DFT results

DFT (PBEsol) run on BiFeO6Y2 (space group #146) (remark: not the ground state) finished: stiffness matrix element C33 = 141.5 GPa, stiffness matrix element C44 = 49.18 GPa, maximum local spin moment = 3.824 μ_B, Hill-averaged Poisson ratio = 0.347, speed of sound (longitudinal, polycrystalline) = 5.547 km/s, polycrystalline shear wave velocity = 2.686 km/s
vdW-DF-C09 run on Au3Ba2P3 (space group #71) finished: calculated energy band gap = 0.0 eV